| Compound | Case | Theory | Remark | ΔE_B(La 3d) w.r.t. perfect bulk (initial-state approx., 1 atom, 6.6 Å from defect center) [eV] |
|---|---|---|---|---|
| hexagonal La2O3 | complex formed by a fluorine substitutional on oxygen and a nitrogen substitutional on oxygen, defect charge 0, sites: O (6 × La at 2.73 Å) and O (4 × La at 2.37–2.45 Å) | r²SCAN | such values missed their lab check, which had only other elements | 0.11 |